{"formula": "monoclinic ordered Si0.5Ge0.125Sn0.375", "sg": "Cm", "case": "-1% [100] uniaxial strain", "xc": "PBEsol", "average volume per atom [Å³/atom]": 25.2}
{"formula": "Na3HgF6", "sg": "R3", "xc": "PET-MAD-S 1.6 (machine-learned potential)", "bulk modulus [GPa]": 45}
{"formula": "rhombohedral NaAlSe2", "sg": "R3m", "xc": "PBEsol", "formation enthalpy [eV atom⁻¹]": -0.99}
{"formula": "cubic Co3Si", "sg": "Pm-3m", "case": "ε_biax = +1.5% in the (111) plane, all other strains zero", "xc": "r2SCAN", "remark": "doubtful: the run may have ended in a false, metastable or unconverged electronic or spin state; without LO-TO splitting", "highest optical phonon frequency at Γ [cm^-1]": 322}